Calculated properties

According to r2SCAN+rVV10, Ruddlesden-Popper Sr$_5$Ti$_4$O$_{13}$ with Sr-site Ba substitution (x = 4/2 per formula unit) (lowest arrangement found, stress-free, space group Fmm2) (remark: not checked against measurements) has a share of O in the valence band edge of 0.99 and a share of Ti in the conduction band edge of 0.95.

According to DFT-r2SCAN, an In atom (bonded to 5 O; to 6 O without the defect; 2.50 Å from the defect) at an O vacancy (charge 0; the missing O was bonded to 2 In and 2 Zn; nearest metals Zn at 1.4 Å, In at 1.8 Å, Zn at 1.9 Å, In at 2.5 Å and In at 3.5 Å) in amorphous mixed oxide of indium, gallium and zinc in the atomic proportions 2:1:3 (remark: such values missed their lab check, which had only other elements; a learned potential made the glass) has a quadrupole coupling C_Q of ¹¹⁵In of 160 MHz and a field-gradient asymmetry η of 0.72.

According to r2SCAN on r2SCAN+rVV10 geometries, a C atom (in C12H33HfN4, which has no bond to the surface; bonded to 2 H, N and C; C-N 1.46 Å, C-C 1.51 Å) of reacted Hf(NEtMe)4 (turned into C12H33HfN4 (with H from the slab, with no bond to the surface)) on 1 ML H(fcc)/Ru(0001) (coverage 0.63 per nm²) (remark: other products may be lower; the hole is probably overscreened in this small cell) has a Bader charge of C (with the core hole, counting its charge) of -0.75 e and an adsorbate's gain of Bader electrons with the core hole (which overstates the charge transfer) of 0.27.

At the r2SCAN on r2SCAN+rVV10 geometries level, a Si atom (in C4H12NOSi; bonded to H, O and N, and to O of the surface) of the adsorbed product of the step O-SiH2(NHtBu)* + OH → O-SiH(NHtBu)(OH)* + H (earlier: SiH2(NHtBu)2 binds at O-H and loses NHtBu as tBuNH2) on α-cristobalite SiO$_2$(101) surface with 4.9 single silanol groups per nm² (coverage 0.61 per nm²) (remark: the product may have lower forms) shows a Bader charge of Si (ground state) of 3.04 e, a Bader charge of Si (with the core hole, counting its charge) of 2.94 e and an adsorbate's gain of Bader electrons with the core hole (which overstates the charge transfer) of 0.24.

According to r2SCAN+rVV10, a Cl atom (bonded to Si, and to Zn of the surface) of intact adsorbed SiMe3Cl on bare zinc-blende ZnS(110) (coverage 0.82 per nm²) has a bond length Cl-Si of 2.13 Å, a bond length Cl-Zn (to the surface) of 2.55 Å and a height above the adsorbate-free surface's top heavy atom of 1.7 Å.

According to r2SCAN+rVV10, the reaction O-H* + TiCp2Cl2 → O-Ti(C5H5)2Cl* + HCl (first ligand exchange) on OH-terminated anatase TiO$_2$(001) with 4.7 terminal OH groups per nm² (1.28 nm² cell) has a zero-point correction to the activation barrier (from the adsorbed state) of -0.01 eV, a zero-point correction to the transition-state energy (relative to the separated reactants) of -0.01 eV, a zero-point correction to the adsorption energy before reaction of 0.01 eV and a zero-point correction to the reaction energy (from the separated reactants to the separated products) of -0.12 eV.

At the ωB97M-V/SMD//B3LYP-D4 level, the Ge(SiH$_3$)(OH)F–SiH$_3$ molecule in water (before any attack on the bond shown by the dash) shows a Ge-Si Wiberg bond order (bond to the leaving group) of 0.94, an intrinsic atomic orbital charge on the central Ge of 0.91 e, an intrinsic atomic orbital charge on the leaving Si of 0.44 e, a HOMO energy of -9.652 eV and a LUMO energy (may be a diffuse state) of 0.800 eV.

At the PBEsol ΔSCF on r2SCAN+rVV10 geometries level, a surface Si atom (bonded to 2 Si and 4 Ti, and to Si of the adsorbate; 0.1 Å below the adsorbate-free surface's top heavy atom; one of 2 alike) beside reacted SiI4 (split into Si (on Si and Ti) and 4 × I (on Ti)) on bare TiSi$_2$ (001) substrate (C54 phase) (coverage 0.64 per nm²) (remark: its lab check passed, but had no case like this; the thin slab distorts; the surface is metastable, as it has a lower form; other products may be lower) shows a core-level Si 2p3/2 binding energy (from the Fermi level, calibrated to one measured line) of 99.25 eV and a core-level Si 2p3/2 binding-energy shift (relative to the substrate's own line) of 0.10 eV.

At the DFT-r2SCAN level, a Ga atom (bonded to 4 O; 3.05 Å from the defect) at an O vacancy (charge +2; the missing O was bonded to 2 Ga and 1 Zn; nearest metals Zn at 2.6 Å, Zn at 3.0 Å, Ga at 3.1 Å, Ga at 3.2 Å and Ga at 3.6 Å) in amorphous ternary oxide containing gallium and zinc in a mole ratio of 2 to 1 (remark: such values missed their lab check; a learned potential made the glass) shows a quadrupole coupling C_Q of ⁷¹Ga of 32.7 MHz and a field-gradient asymmetry η of 0.25.

At the ωB97M-V/C-PCM//B3LYP-D4 level, H$_3$O⁺-mediated Ti–O bond hydrolysis in Ti(OH)$_3$–OTi(OH)$_3$ (TiO$_2$ cluster model) in aqueous solution (4 further explicit waters, etchant at 1 mol/L, hydrolysis) (remark: this method missed its lab check; includes the metal's uptake of water; the metal may hold too few waters; forms with a further bridge, which can be much lower, were left out) shows a Gibbs energy of the reactant complex relative to the separated reactants (25 °C) of -45.4 kJ/mol, a Gibbs energy of the transition state relative to the separated reactants (Ti-O breaks, 25 °C) of 15.6 kJ/mol and a Gibbs energy of the product complex relative to the separated reactants (25 °C) of -14.3 kJ/mol.

According to transition-state theory on HSE06-D3(BJ)//r2SCAN+rVV10 with a CCSD(T) cluster correction, the reaction GeCl3* + H* → GeCl2* + HCl(g) (elimination from an adsorbed fragment; the group's Cl leaves with the other site's H) at two bonded surface atoms (Si-GeCl3 and Si-H) on otherwise H-terminated Si(110) (1.25 nm² cell) (remark: not checked against measurements; the saddle may be that of another motion) has a log10 of the rate constant of crossing the barrier in s⁻¹ (400 °C) of -5.3, a log10 of the rate constant of crossing the barrier in s⁻¹ (600 °C) of -0.8, a log10 of the rate constant of crossing the barrier in s⁻¹ (800 °C) of 2.1 and a log10 of the rate constant of crossing the barrier in s⁻¹ (1000 °C) of 4.0.

At the r2SCAN ΔSCF on r2SCAN+rVV10 geometries level, a C atom (in C8H23N2Si; bonded to 3 H and C; one of 4 alike) of reacted SiH2(NEt2)2 (turned into C8H23N2Si (with H from the slab, on Ga and O)) on amorphous InGaZnO4 with 6.9 OH per nm² (coverage 0.43 per nm²) (remark: not checked against measurements; one small patch, and a learned potential made the glass; the surface is metastable, as it has a lower form; other products may be lower) shows a core-level C 1s binding-energy shift (relative to C bonded to 3 H and C in gaseous SiH2(NEt2)2) of -0.35 eV, an initial-state part of the C 1s shift (relative to C bonded to 3 H and C in gaseous SiH2(NEt2)2) of 0.49 eV and a final-state (screening) part of the C 1s shift (relative to C bonded to 3 H and C in gaseous SiH2(NEt2)2) of -0.84 eV.

According to r2SCAN+rVV10//rev-vdW-DF2, CH$_3$CH$_2$OH* → CH$_3$CH$_2$O* + H* on Mo(110) precovered with 2.7 CH$_2$CHCH$_2$/nm² (1.12 nm² cell) (remark: the same calculation in rev-vdW-DF2 missed its lab check on clean surfaces' barriers; any barrier to entering the layer is left out) has an energy of the transition state relative to the gas-phase reactant of -0.56 eV.

At the DLPNO-CCSD(T)/CBS//B3LYP-D4 plus ωB97M-V/SMD solvation level, neutral aqueous hydrolysis of SiF$_3$–NHCH$_3$ (a cluster mimicking SiCN) at the Si–N bond (3 further explicit waters, in pure water, associative path) (remark: this method missed its lab check; ωB97M-V's Si-N barriers are far below those from measured etch rates) shows a Gibbs energy barrier at 25 °C (largest rise from the reactants or any minimum reached first) of 48.9 kJ/mol and a log10 of the Eyring rate per bond in s⁻¹ (25 °C, in pure water) of 4.2.

According to PBEsol ΔSCF on r2SCAN+rVV10 geometries, a C atom (in CH2O; bonded to 2 H and O, and to Al of the surface) of the adsorbed product of the step OMe* → H2C=O* + H* (earlier: OMe is adsorbed alone) on clean Al(111) surface (coverage 0.91 per nm²) (remark: not checked against measurements; the product may have lower forms) has a core-level C 1s binding-energy shift (relative to C bonded to 3 H and O in gaseous MeOH, after adding the adsorbate-free surface's work function) of -3.42 eV.

According to harmonic transition-state theory on rev-vdW-DF2, the reaction NH$_3$* + Br* → NH$_2$* + HBr* on the W(110) surface (remark: this method missed its lab check on barriers; a lower path, on which other bonds change too, may exist) has a log10 of the forward rate constant in s⁻¹ (200 °C, per site at unit coverages) of -5.5, a log10 of the forward rate constant in s⁻¹ (300 °C, per site at unit coverages) of -2.4, a log10 of the forward rate constant in s⁻¹ (400 °C, per site at unit coverages) of -0.2 and a log10 of the backward rate constant in s⁻¹ (300 °C, per site at unit coverages) of 10.5.

According to r2SCAN ΔSCF, a Pt atom (bonded to 9 Pt at 2.77 to 3.06 Å and 2 Hf at 2.88 to 3.15 Å; 2.9 Å from the defect's centre; 0.3 Å outside the electrode's outer plane) at H on O's site (1.9 Å into the amorphous HfO2 from the electrode's outer plane) in a stack of Pt(111)/a-HfO$_2$/Pt(111) (remark: atoms' shifts narrowly missed their lab check; one small model of the interface; the stack has a lower, rebuilt form; includes a wider rearrangement of the stack; atoms move off their sites) has a core-level Pt 4f binding-energy shift (relative to the same atom without the defect) of -0.21 eV.

According to PBEsol on r2SCAN geometries, Mg substituting for W in W$_2$C in P$\bar{3}$1m (remark: not checked against measurements) has a solution energy (against bulk Mg and bulk W) of 0.32 eV.

At the r2SCAN ΔSCF level, Al substituting for Ga next to In substituting for Ga in β-Ga$_2$O$_3$ in C2/m (charge 0, on the Ga site with 6 O at 1.94 to 2.07 Å, atom: O with 1 Ga at 1.83 Å, 1 Al at 1.86 Å and 1 In at 2.10 Å, 1.9 Å from the defect) (remark: such values missed their lab check) shows a core-level O 1s binding-energy shift (relative to the same site in the perfect crystal) of -0.15 eV, a core-level O 1s binding-energy shift (relative to the mean over O's sites in the perfect crystal) of -0.37 eV, an initial-state part of the O 1s shift (relative to the same site in the perfect crystal) of -0.27 eV and a final-state (screening) part of the O 1s shift (relative to the same site in the perfect crystal) of 0.12 eV.

According to dielectric-dependent r2SCAN hybrid on r2SCAN geometries, Ga-site Cd at the 30° Sb-core Shockley partial in GaSb in F$\bar{4}$3m (Burgers vector 1/6⟨112⟩, line along ⟨110⟩, glide plane (111), core structure: glide set, with its core atoms paired along the line, one defect per 17.3 Å of line) (remark: the same calculation in r2SCAN missed its lab check in Si; includes the potential of a charged line, which depends on the cell; an electronic state is unsure) has a binding energy to the dislocation (positive if they attract, charge -1) of 0.43 eV.

According to PBEsol (partly with r2SCAN force constants) + T-matrix and Boltzmann transport, interstitial Ni in 4H-SiC in P63mc (4H polytype, charge +1, 1 unpaired electron, no free-carrier scattering, 1e20 defects/cm³) (remark: the same calculation in r2SCAN missed its lab check on dopants that give free carriers; the defect's scattering is probably a little low; leaves out scattering by the defect's spin or reorientation; rough, as its electronic state depends on the k-points; sensitive to a small gap between the defect's levels) has a mean phonon-defect scattering rate (2 THz) of 0.65 ns⁻¹, a mean phonon-defect scattering rate (3 THz) of 7.8 ns⁻¹, a mean phonon-defect scattering rate (4 THz) of 270 ns⁻¹, a mean phonon-defect scattering rate (6 THz) of 120 ns⁻¹, a mean phonon-defect scattering rate (8 THz) of 83 ns⁻¹ and a mean phonon-defect scattering rate (12 THz) of 69 ns⁻¹.

According to rev-vdW-DF2, tmm adsorbed on Al-terminated NiAl(100) (tmm: trimethylenemethane) has a net Bader charge on the adsorbate of -1.52 e, a work function change on adsorption (one adsorbate per 1.0 nm²) of -0.32 eV and a highest harmonic wavenumber of the adsorbate of 3070 cm-1.

According to r2SCAN on HSE06 geometries, B substituting for Mg next to Sc substituting for Mg in MgO (charge -1, spin 1/2, about Cs symmetry, nucleus: O with 5 Mg at 1.98 to 2.06 Å, 3.23 Å from the atom with the most spin) (remark: in a test radical the isotropic part was over 25% off the all-electron value) has an isotropic ¹⁷O hyperfine coupling a of -13.9 MHz and an axial ¹⁷O hyperfine coupling b (A∥ = a + 2b) of -2.27 MHz.

At the DFT-HSE06 level, N substituting for O next to Ti substituting for In in bixbyite In$_2$O$_3$ (charge +1, spin 1/2, on the In site with 6 O at a mean 2.19 Å, about C1 symmetry, nucleus: O with 3 In at 2.12 to 2.25 Å and 1 Ti at 2.14 Å, 2.58 Å from the atom with the most spin) (remark: this charge is never the stable one) shows a net p spin on the atom (in its PAW sphere) of 0.083 electrons.